{"formula": "HCO* on Ir(111) at an EtCp precoverage of 1.2 nm⁻²", "case": "1.61 nm² cell", "xc": "RPBE//rev-vdW-DF2", "remark": "the same calculation in rev-vdW-DF2 missed its lab check on clean surfaces", "formation energy (against CH4(g), H2O(g) and H2(g)) [eV]": 2.00}